{"formula": "non-crystalline In-Zn oxide of metal composition In:Zn = 1:5", "case": "Zn atom (bonded to 4 O at 1.91 to 2.04 Å) (the higher in coupling of 2 such), defect-free, quenched sample 4", "xc": "r2SCAN with semicore states", "remark": "such values missed their lab check; a learned potential made the glass", "zinc-67 quadrupolar coupling C_Q [MHz]": 24.7}